{"formula": "amorphous HfO2 with 6.7 OH per nm²", "case": "reaction OH* + Hhfac → hfac* + H2O (Hhfac = hexafluoroacetylacetone (enol)), 1.19 nm² cell, gas at 10 Pa", "xc": "transition-state theory on optB88-vdW//r2SCAN+rVV10", "remark": "not checked against measurements; one patch of a glass that a learned potential made; other bonds change too", "base-10 logarithm of the product desorption rate constant in s⁻¹ at 250 °C": 0.4}
{"formula": "(101) face of α-cristobalite (SiO2) bearing 4.9 chlorine atoms per square nanometer", "case": "reaction Cl* + Hf(NEtMe)4 → NEtMe* + HfCl(NEtMe)3 (Hf(NEtMe)4 = tetrakis(ethylmethylamido)hafnium), 10 Pa gas pressure, 1.63 nm² cell", "xc": "transition-state theory on HSE06-D3(BJ)//r2SCAN+rVV10", "remark": "r2SCAN+rVV10 missed its lab check on sticking probabilities; a lower path may exist", "lg(r_net / s⁻¹) per site, competing pathways excluded, T = 150 °C": -8.1, "lg(r_net / s⁻¹) per site, competing pathways excluded, T = 250 °C": -7.4, "lg(r_net / s⁻¹) per site, competing pathways excluded, T = 350 °C": -6.9, "lg(r_net / s⁻¹) per site, competing pathways excluded, T = 450 °C": -6.6}
{"formula": "clean copper (100) surface", "case": "tricarbonyl(trimethylenemethane)ruthenium adsorbed on a full inhibitor layer of aniline (bound by aniline → C6H6N* + ½ H2; 3.9 per nm²), 1.01 nm² supercell", "xc": "rev-vdW-DF2//r2SCAN+rVV10", "remark": "not checked against measurements", "molecular ΔE_ads (negative for binding) [eV]": -0.51}
{"formula": "clean TiN(100) surface", "case": "reaction [CH3O3S]* + Ru(tmm)(CO)3 → [CH3O3S]Ru(tmm)(CO)2* + CO (Ru(tmm)(CO)3 = tricarbonyl(trimethylenemethane)ruthenium) at a full inhibitor layer of methanesulfonic acid (bound by MeSO3H → CH3SO3* + ½ H2; 5.6 per nm²), 10 Pa gas pressure, 1.78 nm² cell", "xc": "transition-state theory on optB88-vdW//r2SCAN+rVV10", "remark": "not checked against measurements; with estimated vibrations", "log10 of the backward rate constant (s⁻¹) at 250 °C": 8.1, "Arrhenius-form activation energy for release of the gaseous product from the surface at 250 °C [eV]": 0.23, "base-10 logarithm of the product desorption rate constant in s⁻¹ at 250 °C": 11.8, "decadic logarithm of the reaction probability per incident molecule at 250 °C": -18.6}
{"formula": "clean tungsten (110) surface", "case": "reaction Hf(OtBu)4 → Hf(OtBu)3* + OtBu* (Hf(OtBu)4 = tetrakis(tert-butoxo)hafnium) at a full inhibitor layer of butanethiol (bound by BuSH → C4H9S* + ½ H2; 6.1 per nm²), 10 Pa gas pressure, 1.48 nm² cell", "xc": "transition-state theory on r2SCAN+rVV10", "remark": "not checked against measurements; a surface atom is drawn up, over an unknown barrier; from a constrained structure, not a true saddle; the final products' energy is unknown; with estimated vibrations", "lg(r_net / s⁻¹) per site, competing pathways excluded, T = 150 °C": -119.6, "lg(r_net / s⁻¹) per site, competing pathways excluded, T = 250 °C": -98.2, "lg(r_net / s⁻¹) per site, competing pathways excluded, T = 350 °C": -83.6}
{"formula": "bare Ru(0001)", "case": "bis(ethylcyclopentadienyl)ruthenium adsorbed on a full inhibitor layer of 1-octanethiol (bound by OctSH → C8H17S* + ½ H2; 5.7 per nm²), 1.57 nm² cell", "xc": "r2SCAN+rVV10", "nearest molecule-to-inhibitor H-H distance [angstrom]": 2.23, "Ru height of the precursor above the pristine layer's top heavy atom [angstrom]": 3.6, "Bader charge of the adsorbate [e]": 0.01}
{"formula": "amorphous Si3N4 surface with 4.3 NH2 nm⁻² and 4.3 NH nm⁻²", "case": "reaction [C8H17O3P]H* + Hf(NMe2)4 → [C8H17O3P]Hf(NMe2)3* + HNMe2 (Hf(NMe2)4 = tetrakis(dimethylamido)hafnium) at a full inhibitor layer of octylphosphonic acid (bound by OctPO3H2 + NH2* → PC8H18O3* + NH3; 4.3 per nm²), 10 Pa gas pressure, 1.16 nm² cell", "xc": "transition-state theory on optB88-vdW//r2SCAN+rVV10", "remark": "not checked against measurements; from a constrained structure, not a true saddle; its edge-sharing tetrahedra may be unusually reactive; one patch of a glass that a learned potential made; the slab has a lower form; with estimated vibrations", "E_a(from adsorbed state, 250 °C) in the Arrhenius rate law [eV]": 4.33, "log10 of the rate constant from the adsorbed state in s⁻¹ at 250 °C": -33.2, "decadic logarithm of the reaction probability per incident molecule at 250 °C": -45.1}
{"formula": "amorphous Al2O3 surface of 7.2 OH/nm² carrying the O-MoOF3* product of the MoOF4 step O-H* + MoOF4 → O-MoOF3* + HF", "case": "reaction MoOF3* + H2 → MoHF3(OH)*, 10 Pa gas pressure, 1.11 nm² cell", "xc": "transition-state theory on rev-vdW-DF2//r2SCAN+rVV10", "remark": "not checked against measurements; a lower path may exist; one patch of a glass that a learned potential made; the slab has a lower form; with estimated vibrations", "log10 of the rate constant from the adsorbed state in s⁻¹ at 250 °C": -9.5}